Task: estimate the PBEsol+DMFT result for VRhSn [F-43m] (keeping the TaRhSn lattice).
Answer: max. long-lived d moment (PM state) 0.212 Bohr magnetons and largest instantaneous d-shell magnetic moment 2.058 Bohr magnetons

Q: What does PBEsol+DMFT give for Ti3TaN [Pm-3m] (keeping the Hf3TaN lattice)?
A: The max. long-lived d moment (PM state) is 0.105 Bohr magnetons, the largest instantaneous d-shell magnetic moment is 1.573 Bohr magnetons and the quasiparticle mass renormalization is 1.163.

Task: estimate the PBEsol+DMFT result for SrMnSnSb [Cmcm].
Answer: max. long-lived d moment (PM state) 3.541 Bohr magnetons and largest instantaneous d-shell magnetic moment 3.661 Bohr magnetons

Task: estimate the PBEsol+DMFT result for B2 TiRu [Pm-3m].
Answer: max. long-lived d moment (PM state) 0.047 Bohr magnetons, largest instantaneous d-shell magnetic moment 1.556 Bohr magnetons and quasiparticle mass renormalization 1.115

Task: estimate the PBEsol+DMFT result for PdAl2Se4 [P-42m].
Answer: max. long-lived d moment (PM state) 0.244 Bohr magnetons, largest instantaneous d-shell magnetic moment 0.899 Bohr magnetons and quasiparticle mass renormalization 1.238

Q: What does PBEsol+DMFT give for CaMgVI6 [P312] (under biaxial strain of +2% in the (0001) plane)?
A: The max. long-lived d moment (PM state) is 3.017 Bohr magnetons and the largest instantaneous d-shell magnetic moment is 3.098 Bohr magnetons.

Task: estimate the PBEsol+DMFT result for Mo3Mn3Ir3SiGe2 [Imm2].
Answer: max. long-lived d moment (PM state) 2.791 Bohr magnetons and largest instantaneous d-shell magnetic moment 3.110 Bohr magnetons

Task: estimate the PBEsol+DMFT result for Y2Rh4AlGa3 [Amm2].
Answer: max. long-lived d moment (PM state) 0.023 Bohr magnetons, largest instantaneous d-shell magnetic moment 1.169 Bohr magnetons and quasiparticle mass renormalization 1.032

Q: What does PBEsol+DMFT give for CuNiP [F-43m]?
A: The max. long-lived d moment (PM state) is 0.074 Bohr magnetons, the largest instantaneous d-shell magnetic moment is 0.995 Bohr magnetons and the quasiparticle mass renormalization is 1.238.

Q: What does PBEsol+DMFT give for VHfCN [I-4m2]?
A: The max. long-lived d moment (PM state) is 0.380 Bohr magnetons, the largest instantaneous d-shell magnetic moment is 1.817 Bohr magnetons and the quasiparticle mass renormalization is 1.433.

Task: estimate the PBEsol+DMFT result for VH [Cccm].
Answer: max. long-lived d moment (PM state) 0.100 Bohr magnetons, largest instantaneous d-shell magnetic moment 1.819 Bohr magnetons and quasiparticle mass renormalization 1.260

Q: What does PBEsol+DMFT give for HfNi2B2 [Fmmm]?
A: The max. long-lived d moment (PM state) is 0.086 Bohr magnetons, the largest instantaneous d-shell magnetic moment is 1.075 Bohr magnetons and the quasiparticle mass renormalization is 1.186.

Q: What does PBEsol+DMFT give for Li2LaRhO4 [P2/m]?
A: The max. long-lived d moment (PM state) is 0.000 Bohr magnetons and the largest instantaneous d-shell magnetic moment is 1.109 Bohr magnetons.

Task: estimate the PBEsol+DMFT result for NiSi [C2/m].
Answer: max. long-lived d moment (PM state) 0.000 Bohr magnetons, largest instantaneous d-shell magnetic moment 0.967 Bohr magnetons and quasiparticle mass renormalization 1.127

Q: What does PBEsol+DMFT give for Cu3Au-type MnPt3 (under biaxial strain of +2% in the (111) plane, other dimensions fixed)?
A: The max. long-lived d moment (PM state) is 4.036 Bohr magnetons and the largest instantaneous d-shell magnetic moment is 4.132 Bohr magnetons.

Q: What does PBEsol+DMFT give for Ni5Ag [P4/mmm] (on the lattice of Ni5Cu)?
A: The max. long-lived d moment (PM state) is 0.300 Bohr magnetons, the largest instantaneous d-shell magnetic moment is 1.034 Bohr magnetons and the quasiparticle mass renormalization is 2.157.

Q: What does PBEsol+DMFT give for Nb2Se5 [C2/m]?
A: The max. long-lived d moment (PM state) is 0.083 Bohr magnetons, the largest instantaneous d-shell magnetic moment is 1.687 Bohr magnetons and the quasiparticle mass renormalization is 1.048.

Q: What does PBEsol+DMFT give for TiNbO4 [I-4m2] (-2% uniaxial strain along [001])?
A: The max. long-lived d moment (PM state) is 0.615 Bohr magnetons, the largest instantaneous d-shell magnetic moment is 1.345 Bohr magnetons and the quasiparticle mass renormalization is 2.179.

Q: What does PBEsol+DMFT give for D019 WCo3 [P6_3/mmc]?
A: The max. long-lived d moment (PM state) is 0.227 Bohr magnetons, the largest instantaneous d-shell magnetic moment is 1.463 Bohr magnetons and the quasiparticle mass renormalization is 1.516.

Q: What does PBEsol+DMFT give for Pd8NiPt [Cmmm]?
A: The max. long-lived d moment (PM state) is 0.665 Bohr magnetons, the largest instantaneous d-shell magnetic moment is 1.063 Bohr magnetons and the quasiparticle mass renormalization is 1.440.

Task: estimate the PBEsol+DMFT result for GeVTe3 [R-3].
Answer: max. long-lived d moment (PM state) 2.725 Bohr magnetons and largest instantaneous d-shell magnetic moment 3.032 Bohr magnetons

Q: What does PBEsol+DMFT give for TiSi2C3 [P3m1] (under an applied pressure of 5 GPa)?
A: The max. long-lived d moment (PM state) is 0.022 Bohr magnetons and the largest instantaneous d-shell magnetic moment is 1.467 Bohr magnetons.

Task: estimate the PBEsol+DMFT result for LiCo2Si [Fm-3m] (keeping the LiRh2Si lattice).
Answer: max. long-lived d moment (PM state) 0.227 Bohr magnetons, largest instantaneous d-shell magnetic moment 1.421 Bohr magnetons and quasiparticle mass renormalization 1.596

Task: estimate the PBEsol+DMFT result for W3MoSe2Te6 [P3m1].
Answer: max. long-lived d moment (PM state) 0.039 Bohr magnetons and largest instantaneous d-shell magnetic moment 1.774 Bohr magnetons

Q: What does PBEsol+DMFT give for Co3In2Ge [Cmmm]?
A: The max. long-lived d moment (PM state) is 0.283 Bohr magnetons, the largest instantaneous d-shell magnetic moment is 1.413 Bohr magnetons and the quasiparticle mass renormalization is 1.544.

Q: What does PBEsol+DMFT give for Hf2MoVN2 [Pm]?
A: The max. long-lived d moment (PM state) is 0.307 Bohr magnetons, the largest instantaneous d-shell magnetic moment is 1.836 Bohr magnetons and the quasiparticle mass renormalization is 1.225.

Q: What does PBEsol+DMFT give for Sc2Mn3RuSi4 [C222]?
A: The max. long-lived d moment (PM state) is 2.562 Bohr magnetons and the largest instantaneous d-shell magnetic moment is 2.953 Bohr magnetons.

Q: What does PBEsol+DMFT give for TiPtAg [I4mm]?
A: The max. long-lived d moment (PM state) is 0.123 Bohr magnetons, the largest instantaneous d-shell magnetic moment is 1.586 Bohr magnetons and the quasiparticle mass renormalization is 1.143.

Q: What does PBEsol+DMFT give for VMoAs2 [P-3m1] (keeping the VMoP2 lattice)?
A: The max. long-lived d moment (PM state) is 0.215 Bohr magnetons, the largest instantaneous d-shell magnetic moment is 1.856 Bohr magnetons and the quasiparticle mass renormalization is 1.243.

Q: What does PBEsol+DMFT give for FeN [I4/mmm]?
A: The max. long-lived d moment (PM state) is 1.860 Bohr magnetons, the largest instantaneous d-shell magnetic moment is 2.444 Bohr magnetons and the quasiparticle mass renormalization is 3.878.

Task: estimate the PBEsol+DMFT result for Mn6Mo2W [Fmmm].
Answer: max. long-lived d moment (PM state) 2.190 Bohr magnetons and largest instantaneous d-shell magnetic moment 2.856 Bohr magnetons

Q: What does PBEsol+DMFT give for V3Al [P4/mmm]?
A: The max. long-lived d moment (PM state) is 0.245 Bohr magnetons, the largest instantaneous d-shell magnetic moment is 1.931 Bohr magnetons and the quasiparticle mass renormalization is 1.294.